Computed values

r2SCAN ΔSCF on r2SCAN+rVV10 geometries run on clean (010) surface of β-Ga₂O₃, Ga atom (in C2H6Ga; bonded to 2 C, and to 2 O of the surface) of reacted GaMe3 (split into C2H6Ga (on O) and CH3 (on Ga)), adsorbate coverage of 0.73 per nm² (remark: its lab check passed, but had no case like this; the surface is metastable, as it has a lower form; other products may be lower) finished: core-level Ga 2p3/2 binding-energy shift (relative to the substrate's own line) = -0.20 eV, initial-state part of the Ga 2p3/2 shift (relative to the substrate's own line) = 0.01 eV, final-state (screening) part of the Ga 2p3/2 shift (relative to the substrate's own line) = -0.21 eV
r2SCAN ΔSCF on r2SCAN+rVV10 geometries run on pristine In₀.₅Ga₀.₅As (110) facet, surface Ga atom (bonded to 3 As, and to Cl of the adsorbate; 0.4 Å below the adsorbate-free surface's top heavy atom) beside reacted SiH2Cl2 (split into ClH2Si (on As) and Cl (on Ga)), adsorbate coverage of 0.69 per nm² (remark: its lab check passed, but had no case like this; the alloy is an ordered stand-in; other products may be lower) finished: core-level Ga 2p3/2 binding-energy shift (relative to the substrate's own line) = 0.11 eV, initial-state part of the Ga 2p3/2 shift (relative to the substrate's own line) = -0.23 eV, final-state (screening) part of the Ga 2p3/2 shift (relative to the substrate's own line) = 0.34 eV
r2SCAN ΔSCF on r2SCAN+rVV10 geometries run on amorphous HfO₂ with a surface fluorine density of 6.7 nm⁻², Ga atom (bonded to 3 C, and to O of the surface) of intact adsorbed GaMe3, adsorbate coverage of 0.84 per nm² (remark: not checked against measurements; one small patch, and a learned potential made the glass; the surface is metastable, as it has a lower form) finished: core-level Ga 2p3/2 binding-energy shift (relative to Ga bonded to 3 C in gaseous GaMe3) = -0.78 eV, initial-state part of the Ga 2p3/2 shift (relative to Ga bonded to 3 C in gaseous GaMe3) = 0.58 eV, final-state (screening) part of the Ga 2p3/2 shift (relative to Ga bonded to 3 C in gaseous GaMe3) = -1.36 eV
PBEsol ΔSCF on r2SCAN+rVV10 geometries run on pristine GaN (101̄0) facet, surface Ga atom (bonded to 3 N, and to N of the adsorbate; 0.1 Å below the adsorbate-free surface's top heavy atom; one of 2 alike) beside reacted SiH(NMe2)3 (split into C4H13N2Si (on Ga and N) and C2H6N (on Ga)), adsorbate coverage of 1.01 per nm² (remark: its lab check passed, but had no case like this; other products may be lower) finished: core-level Ga 2p3/2 binding-energy shift (relative to the substrate's own line) = 0.14 eV
HSE06 ΔSCF on r2SCAN+rVV10 geometries run on a-InGaZnO₄ with OH coverage of 6.9 nm⁻², Ga atom (bonded to 3 N, and to O of the surface) of intact adsorbed Ga(NMe2)3, adsorbate coverage of 0.86 per nm² (remark: not checked against measurements; one small patch, and a learned potential made the glass; the surface is metastable, as it has a lower form; a bond of the surface opens) finished: core-level Ga 2p3/2 binding-energy shift (relative to Ga bonded to 3 N in gaseous Ga(NMe2)3) = -0.64 eV
PBEsol ΔSCF on r2SCAN+rVV10 geometries run on bare GaAs(110), Ga atom (bonded to 3 C, and to As of the surface) of intact adsorbed GaMe3, coverage 0.74 per nm² (remark: its lab check passed, but had no case like this; at best metastable, as a reacted form is lower) finished: core-level Ga 2p3/2 binding-energy shift (relative to the substrate's own line) = -0.74 eV
PBEsol ΔSCF on r2SCAN+rVV10 geometries run on distorted cubic TaN(100) without adsorbates, Ga atom (bonded to 3 C, and to N of the surface) of intact adsorbed GaEt3, adsorbate coverage of 0.65 per nm² (remark: not checked against measurements; the thin slab distorts; the surface is metastable, as it has a lower form; the slab is probably too thin, so it may be 0.4 eV off) finished: core-level Ga 2p3/2 binding-energy shift (relative to Ga bonded to 3 C in gaseous GaEt3, after adding the adsorbate-free surface's work function) = -2.28 eV
PBEsol ΔSCF on r2SCAN+rVV10 geometries run on clean Pt(111) surface, Ga atom (in C2H6Ga; bonded to 2 C, and to 3 Pt of the surface) of the adsorbed product of the step GaMe3 → GaMe2* + Me*, adsorbate coverage of 0.94 per nm² (remark: not checked against measurements; the program warned about the relaxation's electronic state; the product may have lower forms) finished: core-level Ga 2p3/2 binding-energy shift (relative to Ga bonded to 3 C in gaseous GaMe3, after adding the adsorbate-free surface's work function) = -1.42 eV